Computed values

MoₓW₁₋ₓSe₂ (x = 0.75)/HfSeS van der Waals heterostructure / r2SCAN+rVV10 / areal binding energy: 15.50 meV/Å² / vdW gap width: 3.427 Å / interface dipole: -0.037 eV